Simulation summary

| compound | symmetry | method | result |
|---|---|---|---|
| BaMgB12 | Fm-3m | r²SCAN | cell volume per atom 10.5 A^3/atom |
| C8H10Cl2MnN4O2 | C2/c | r²SCAN+rVV10 | energy above the convex hull 200 meV per atom; energy of cohesion 4.70 eV/atom; density 1.86 g/cm³ |
| Sr3Ni4Zn2 | C2/m | r²SCAN | ħω_p (intraband, unscreened) 3.60 eV; smallest eigenvalue of the unscreened plasma frequency tensor 2.59 eV; lowest plasmon excitation energy 6.20 eV; plasmonic figure of merit −ε′/ε″ at 633 nm 0.28; solar absorptance αs (opaque) 42 %; light transmittance τv of a 10 nm layer 34 % |
| ScPd2Zn2 | C2/m | r²SCAN | ΔEf -0.65 eV/atom |
| TaSi | Immm | r²SCAN | K0 191 GPa |
| Ca3Cd2In | Cmmm | r²SCAN | reflectivity at 450 nm 58 %; reflectivity at 550 nm 54 %; reflectivity at 633 nm 50 %; reflectivity at 650 nm 49 % |
| Hf2InC | R3m | r²SCAN | Hf 5d electron count per atom (filled states) 2.9; mean energy of the filled hafnium 5d states measured from the Fermi level -2.78 eV; In 5s electron count per atom (filled states) 1.1; mean energy of the filled indium 5s states measured from the Fermi level -5.43 eV; In 5p electron count per atom (filled states) 2.2; mean energy of the filled indium 5p states measured from the Fermi level -2.63 eV |
| Rb2HgSnSe4 | I-42m | r²SCAN+rVV10 | cell volume per atom 30.0 A^3/atom |
| CuAgSn4 | C2/c | r²SCAN | ΔEf 0.17 eV/atom |
| BaLaBS4 | P21/m | r²SCAN | ratio of bulk modulus to shear modulus 1.99; longitudinal acoustic velocity 4.25 km/s; transverse speed of sound 2.33 km/s; average sound velocity 2.60 km/s; ΘD 271 K; minimum lattice thermal conductivity 0.61 W/(m·K) |
| CaNbVO6 | P-31c | r²SCAN shifted to the HSE06 gap | lowest photon energy with direct absorption coefficient α_dir ≥ 1 μm⁻¹ 3.68 eV; calculated offset of the absorption onset above the band gap 0.10 eV; lowest photon energy with direct absorption coefficient α_dir ≥ 10 μm⁻¹ 3.73 eV; direct absorption coefficient at 589 nm 0.00 per μm; ideal PCE at 0.5 μm absorber thickness (direct transitions only) 0.6 % |
| Ba6Te3SCl2 | C2/m | r²SCAN+rVV10 | Ba 5p electron count per atom (filled states) 6.0; mean energy of the filled barium 5p states measured from the Fermi level -14.92 eV; Te 5s electron count per atom (filled states) 1.8; mean energy of the filled tellurium 5s states measured from the Fermi level -11.70 eV; Te 5p electron count per atom (filled states) 5.4; mean energy of the filled tellurium 5p states measured from the Fermi level -3.46 eV |
| Fr2CoS2 | Ibam | r²SCAN+rVV10 shifted to the HSE06 gap | lowest photon energy with direct absorption coefficient α_dir ≥ 1 μm⁻¹ 3.13 eV; calculated offset of the absorption onset above the band gap 0.01 eV; lowest photon energy with direct absorption coefficient α_dir ≥ 10 μm⁻¹ 3.19 eV; direct absorption coefficient at 589 nm 0.00 per μm; ideal PCE at 0.5 μm absorber thickness (direct transitions only) 3.2 % |
| Na2CuAuF8 | P-1 | r²SCAN | cell volume per atom 13.8 A^3/atom |
| L21 HfMnRh2 | - | r²SCAN | volume-normalized absorption cross section of a small nanosphere in water (400–700 nm) 14 μm²/μm³; volume-normalized absorption cross section of a small nanosphere in water (700–1350 nm) 5.4 μm²/μm³ |
| Mg30ZnNiO32 | P4/mmm | r²SCAN+U shifted to the HSE06 gap | lowest photon energy with direct absorption coefficient α_dir ≥ 1 μm⁻¹ 5.99 eV; calculated offset of the absorption onset above the band gap 0.32 eV; lowest photon energy with direct absorption coefficient α_dir ≥ 10 μm⁻¹ 6.84 eV; direct absorption coefficient at 589 nm 0.00 per μm; ideal PCE at 0.5 μm absorber thickness (direct transitions only) 0.0 % |
| Y2Rh6B | Fm-3m | r²SCAN | main component Vzz of the EFG tensor at Y 0.00 ×10²¹ V/m²; main component Vzz of the EFG tensor at Rh -4.48 ×10²¹ V/m²; asymmetry parameter η of the Rh EFG tensor 0.00; main component Vzz of the EFG tensor at B 0.00 ×10²¹ V/m² |
| Li2HgO2 | I4/mmm | HSE | calculated Eg (direct) 2.20 eV; calculated Eg^SOC 2.12 eV; calculated smallest same-k valence-to-conduction gap with SOC 2.16 eV |
| Sn2Ge2O7 | P-1 | r²SCAN | C24 -7.3 GPa; C25 4.7 GPa; C26 3.6 GPa; C34 -8.1 GPa; C35 6.9 GPa; C36 -5.6 GPa |
| Cs3Sr2Br2Cl5 | I4/mmm | r²SCAN+rVV10 | mean net atomic charge of Cs from Bader analysis 0.88 e; mean net atomic charge of Sr from Bader analysis 1.60 e; mean net atomic charge of Br from Bader analysis -0.83 e; mean net atomic charge of Cl from Bader analysis -0.83 e |
| Zn2MnN3 | Cmc21 | r²SCAN | C44 64.1 GPa; C55 62.7 GPa; C66 69.6 GPa |
| Zn2InSn2 | P4/mbm | r²SCAN | mean Zn Bader volume 17.1 Å3; mean In Bader volume 23.9 Å3; mean Sn Bader volume 26.1 Å3 |
| CaPdP | I41md | r²SCAN | worst-axis resistivity scaling figure of merit ρ0 × λ 23.6 ×10⁻¹⁶ Ω m² |
| SrUMoO6 | C2/c | r²SCAN+U | Mo–O nearest-neighbor distance 1.95 Å; U–O nearest-neighbor distance 2.05 Å; Sr–O nearest-neighbor distance 2.54 Å |